Relaxed structures from a DFT study of Mg on Si's site next to Ti on Si's site in SiC (P63mc)

They can include metastable forms and reference structures, such as a clean host or a free molecule. Learned potentials proposed many of the starting structures, and made any amorphous part.

A periodic cell (C80MgSi78Ti, charge -1, net moment 1 μB), relaxed in HSE06:
160
Lattice="-6.1558 10.6622 0 7.6948 -2.6655 -10.0772 -12.3116 -5.3311 0" pbc="T T T"
Si 4.578 -2.681 -10.064
Si -10.738 2.666 -10.06
C -3.074 -5.331 -8.188
C -4.612 -2.67 -8.192
C -1.536 -2.667 -8.188
C 1.536 -2.669 -8.19
C 4.613 -2.663 -8.184
C -9.231 0.002 -8.189
C -6.155 -0.002 -8.194
C -3.079 0.003 -8.188
C -0.006 -0.001 -8.19
C 3.072 -0.006 -8.191
C -10.767 2.671 -8.181
C -7.695 2.665 -8.191
C -4.618 2.667 -8.188
C -1.542 2.668 -8.191
C 1.536 2.663 -8.193
C -6.151 5.329 -8.187
C -3.078 5.331 -8.188
C 0.002 5.335 -8.19
C -7.692 -2.674 -8.102
C -6.153 -5.346 -8.008
Si -3.079 -3.557 -7.559
Si -0.001 -3.556 -7.558
Si -7.693 -0.894 -7.551
Si -4.619 -0.898 -7.565
Si -1.542 -0.891 -7.561
Si 1.539 -0.888 -7.564
Si -9.233 1.777 -7.554
Si -6.158 1.773 -7.564
Si -3.079 1.777 -7.559
Si -0.002 1.778 -7.563
Si 3.078 1.767 -7.553
Si -7.698 4.445 -7.561
Si -4.616 4.443 -7.556
Si -1.538 4.444 -7.56
Si 1.543 4.441 -7.564
Si -3.079 7.11 -7.557
Si 0.002 7.116 -7.561
Si -4.624 -6.208 -7.531
Si -6.148 -3.578 -7.53
Si 4.627 -0.877 -7.536
C -9.236 -3.563 -5.658
C -3.075 -3.555 -5.659
C -10.768 -0.891 -5.672
C -7.696 -0.882 -5.654
C -4.62 -0.889 -5.668
C -1.541 -0.889 -5.666
C 1.536 -0.89 -5.671
C -12.31 1.785 -5.669
C -9.234 1.774 -5.661
C -6.162 1.774 -5.673
C -3.078 1.78 -5.667
C -0.001 1.778 -5.67
C -7.692 4.44 -5.665
C -4.615 4.443 -5.664
C -1.537 4.445 -5.666
C -6.156 7.107 -5.663
C -3.079 7.109 -5.667
C -7.714 -6.226 -5.639
C -6.145 -3.541 -5.629
C -10.751 4.433 -5.633
Si -12.304 0.006 -5.053
Si -3.085 0 -5.053
Si 0.003 0 -5.054
Si -4.626 2.661 -5.053
Si -6.153 -5.333 -5.049
Si -7.692 -2.666 -5.04
Si -4.614 -2.663 -5.031
Si -1.539 -2.666 -5.04
Si -9.234 -0.001 -5.036
Si -6.158 -0.001 -5.041
Si 3.074 -0.004 -5.03
Si -10.769 2.666 -5.03
Si -7.697 2.664 -5.042
Si -1.536 2.668 -5.038
Si 1.545 2.661 -5.045
Si -9.229 5.329 -5.03
Si -6.157 5.328 -5.044
Si -3.075 5.337 -5.041
Si -4.617 8 -5.046
Si -1.541 8.001 -5.038
C -10.76 -2.67 -3.17
C -12.299 0.008 -3.182
C -6.158 -0.003 -3.152
C -3.089 -0.002 -3.169
C 0.01 0 -3.171
C -13.847 2.671 -3.156
C -7.702 2.664 -3.153
C -4.637 2.656 -3.181
C -12.31 5.332 -3.15
C -6.162 5.328 -3.159
C -3.074 5.345 -3.154
C -4.616 8.005 -3.162
C -9.235 -5.331 -3.143
C -7.693 -2.666 -3.149
C -4.611 -2.662 -3.144
C -9.234 -0.002 -3.148
C -10.773 2.664 -3.144
C -1.533 2.673 -3.145
C -9.23 5.336 -3.143
C -7.692 8.001 -3.148
Si -1.539 0.877 -2.566
Si -10.77 -4.435 -2.524
Si -7.692 -4.442 -2.521
Si -12.276 -1.759 -2.517
Si -9.229 -1.78 -2.514
Si -6.155 -1.779 -2.519
Si -3.077 -1.774 -2.52
Si -13.82 0.897 -2.538
Si -10.769 0.889 -2.512
Si -7.697 0.887 -2.52
Si -4.623 0.89 -2.526
Si -3.108 3.549 -2.54
Si -15.386 3.554 -2.522
Si -12.31 3.559 -2.518
Si -9.237 3.556 -2.517
Si -6.163 3.551 -2.521
Si -10.774 6.221 -2.52
Si -7.696 6.223 -2.515
Si -4.634 6.23 -2.533
Si -6.151 8.892 -2.524
C -12.129 -1.686 -0.705
C -1.543 0.642 -0.715
C -13.726 0.946 -0.68
C -3.258 3.543 -0.736
C -4.734 6.289 -0.671
C -10.763 -4.433 -0.628
C -9.187 -1.779 -0.62
C -6.147 -1.782 -0.624
C -10.728 0.921 -0.62
C -7.69 0.889 -0.626
C -4.638 0.874 -0.629
C -6.203 3.549 -0.628
C -15.385 3.555 -0.627
C -12.303 3.576 -0.623
C -9.242 3.568 -0.624
C -13.848 6.22 -0.624
C -10.779 6.224 -0.624
C -7.719 6.227 -0.622
C -9.241 8.872 -0.624
C -6.155 8.896 -0.627
Ti -3.077 5.325 -0.057
Si -7.678 -2.668 0
Mg -13.827 -2.626 -0.004
Si -10.75 -2.639 -0.013
Si -12.257 0.001 -0.02
Si -9.22 -0.001 -0.003
Si -6.164 -0.008 -0.003
Si -16.931 2.679 -0.001
Si -13.832 2.674 -0.009
Si -10.768 2.679 -0.002
Si -7.717 2.666 -0.003
Si -4.657 2.662 -0.01
Si -15.386 5.334 -0.004
Si -12.312 5.338 0
Si -9.245 5.338 -0.002
Si -6.183 5.33 -0.009
Si -10.777 7.992 0.001
Si -7.694 8.002 0

A periodic cell (C80MgSi78Ti, charge -2), relaxed in HSE06:
160
Lattice="-6.1558 10.6622 0 7.6948 -2.6655 -10.0772 -12.3116 -5.3311 0" pbc="T T T"
C -3.072 -5.33 -8.19
C -7.691 -2.665 -8.188
C -4.616 -2.667 -8.193
C -1.539 -2.661 -8.187
C 1.533 -2.668 -8.19
C 4.612 -2.672 -8.192
C -9.233 0.005 -8.192
C -6.158 0 -8.192
C -3.08 0.001 -8.187
C -0.003 0.001 -8.191
C 3.077 -0.004 -8.193
C -7.693 2.667 -8.189
C -4.613 2.662 -8.186
C -1.539 2.663 -8.188
C 1.542 2.667 -8.191
C -6.152 5.329 -8.187
C -3.079 5.327 -8.191
C 0 5.333 -8.193
C -6.154 -5.338 -8.089
C -10.771 2.668 -8.003
Si -3.079 -3.562 -7.563
Si -0.002 -3.557 -7.559
Si -7.704 -0.885 -7.563
Si -4.622 -0.892 -7.565
Si -1.539 -0.887 -7.557
Si 1.538 -0.889 -7.561
Si 4.62 -0.9 -7.551
Si -6.163 1.779 -7.564
Si -3.077 1.778 -7.556
Si 0.003 1.779 -7.561
Si 3.082 1.775 -7.566
Si -7.698 4.44 -7.56
Si -4.616 4.441 -7.559
Si -1.531 4.448 -7.566
Si 1.541 4.454 -7.568
Si -3.074 7.107 -7.564
Si -4.609 -6.241 -7.525
Si -6.156 -3.56 -7.548
Si -9.25 1.788 -7.542
Si 0.018 7.12 -7.546
C -7.698 -6.229 -5.654
C -9.229 -3.557 -5.672
C -3.08 -3.552 -5.667
C -6.157 -3.545 -5.65
C -10.771 -0.881 -5.671
C -7.696 -0.891 -5.664
C -4.623 -0.891 -5.673
C -1.538 -0.886 -5.666
C 1.538 -0.889 -5.669
C -6.153 1.775 -5.665
C -3.075 1.777 -5.664
C 0.003 1.778 -5.668
C -7.692 4.442 -5.657
C -4.617 4.441 -5.663
C -1.539 4.444 -5.672
C -6.158 7.107 -5.665
C -3.081 7.106 -5.672
C -12.331 1.771 -5.642
C -9.212 1.767 -5.636
C -10.761 4.462 -5.622
Si -10.766 -2.66 -5.053
Si -3.085 -0.005 -5.051
Si -10.77 2.666 -5.054
Si -6.153 -5.33 -5.037
Si -7.696 -2.666 -5.036
Si -4.618 -2.666 -5.038
Si -1.544 -2.665 -5.042
Si -9.231 0.001 -5.033
Si -6.16 -0.002 -5.043
Si 0.004 0.001 -5.026
Si 3.082 -0.005 -5.041
Si -7.692 2.663 -5.032
Si -4.617 2.662 -5.043
Si -1.533 2.672 -5.043
Si -9.231 5.336 -5.026
Si -6.156 5.332 -5.036
Si -3.076 5.333 -5.045
Si -0.002 5.337 -5.041
Si -4.615 7.996 -5.044
Si -1.543 7.991 -5.03
C -9.225 -5.335 -3.168
C -10.759 -2.658 -3.184
C -4.618 -2.668 -3.15
C -12.308 0.007 -3.159
C -6.162 -0.003 -3.154
C -3.096 -0.01 -3.181
C -10.771 2.667 -3.152
C -4.622 2.66 -3.158
C -1.532 2.68 -3.159
C -3.076 5.336 -3.162
C -7.704 7.994 -3.168
C -4.608 7.995 -3.17
C -7.696 -2.668 -3.147
C -9.234 -0.001 -3.145
C 0.005 0 -3.145
C -13.853 2.665 -3.143
C -7.691 2.67 -3.143
C -12.312 5.331 -3.146
C -9.226 5.334 -3.141
C -6.152 5.335 -3.146
Si -10.747 -4.426 -2.509
Si -7.695 -4.447 -2.511
Si -12.279 -1.769 -2.538
Si -9.232 -1.777 -2.51
Si -6.157 -1.781 -2.518
Si -3.076 -1.778 -2.521
Si -13.848 0.887 -2.521
Si -10.772 0.893 -2.519
Si -7.698 0.891 -2.517
Si -4.62 0.882 -2.52
Si -1.561 0.883 -2.539
Si -15.394 3.559 -2.52
Si -12.311 3.553 -2.52
Si -9.236 3.555 -2.518
Si -6.155 3.557 -2.513
Si -3.089 3.56 -2.529
Si -10.771 6.216 -2.517
Si -7.692 6.225 -2.508
Si -4.61 6.228 -2.513
Si -6.156 8.865 -2.507
C -10.594 -4.336 -0.7
C -12.179 -1.713 -0.685
C -1.732 0.902 -0.738
C -3.185 3.611 -0.669
C -6.162 8.702 -0.698
C -6.148 -1.78 -0.624
C -9.185 -1.738 -0.617
C -13.846 0.887 -0.626
C -10.763 0.91 -0.623
C -7.701 0.902 -0.624
C -4.663 0.878 -0.628
C -15.391 3.559 -0.628
C -12.312 3.552 -0.623
C -9.244 3.55 -0.623
C -6.177 3.556 -0.621
C -13.808 6.215 -0.618
C -10.764 6.211 -0.623
C -7.711 6.192 -0.618
C -4.6 6.215 -0.62
C -9.245 8.865 -0.629
Mg -12.294 -5.329 -0.019
Si -10.715 -2.663 -0.023
Si -7.681 -2.668 -0.003
Si -12.293 0.008 -0.012
Si -9.227 0.015 -0.001
Si -6.175 -0.003 -0.003
Si -3.109 -0.009 -0.015
Si -13.86 2.669 -0.008
Si -10.775 2.671 -0.001
Si -7.704 2.672 -0.003
Si -4.638 2.66 -0.012
Ti -1.527 2.655 -0.048
Si -12.298 5.328 -0.001
Si -9.232 5.321 -0.002
Si -6.152 5.337 -0.006
Si -3.084 5.335 -0.004
Si -15.382 5.355 -0.018
Si -10.768 7.988 -0.005
Si -7.678 7.985 -0.019
Si -4.639 7.997 -0.019
